Computed values

formula & space group & method & remark & formation energy [eV per atom] \\
\hline
SeTeTi & C2/m & N12 & doubtful: it includes the strain energy of another functional's geometry & -0.87 \\
CdGaSrZn2 & I4mm & r2SCAN+SOC & doubtful: it includes the strain energy of another functional's geometry & -0.31 \\
MgPtSi & P4/nmm & r2SCAN & - & -0.55 \\
BaY & P-6m2 & BLYP & - & 0.25 \\
As3Hg2SbSn2 & C2 & LDA & doubtful: it includes the strain energy of another functional's geometry & 0.02 \\
Al2Mn & P6/mmm & RPA@PBEsol & not the ground state; doubtful: it includes the strain energy of another functional's geometry & -0.03 \\
Hg5S2Te3 & R3m & PET-OMat-S (machine-learned potential) & - & -0.11 \\
BaPtAuGe2 & I-4m2 & PET-OMAD-S (machine-learned potential) & - & -0.59 \\
Al4AsPSb2 & Amm2 & PBEsol & - & -0.26 \\
B4Ca2NNi4O & Cmmm & r2SCAN & - & -0.87 \\
Hg4ZnS4Te & Imm2 & HSE06 & - & -0.36 \\
Ag2GeHgS2Se2 & C2 & MS1 & - & -0.19 \\
Al7As3InN5 & Pm & TM & - & -0.54 \\
AuCaGaLa & F-43m & HSE06 & - & -0.67 \\
Cu2IrTi & Fm-3m & PET-OMat-S (machine-learned potential) & - & -0.14 \\
InSn2 & C2/m & r2SCAN & - & 0.15 \\
GeTi3 & Pm-3n & LDA & - & -0.49 \\
MoNiPt2 & P4/mmm & MACE-MPA-0 (machine-learned potential) & - & -0.09 \\
BaSe2O6 & R3 & r2SCAN+D3(BJ) & - & -1.22 \\
Ge3O14SiY4 & Pm & LDA & doubtful: it includes the strain energy of another functional's geometry & -3.05 \\
Ag2MgS4Sn & P-42m & SOGGA & - & -0.50 \\
B4N3P & Pm & RPA@r2SCAN & - & -0.61 \\
AlCr2N3Y6 & C2/m & r2SCAN & not the ground state & -0.81 \\
HfLiPtTl & F-43m & PBEsol & - & -0.56 \\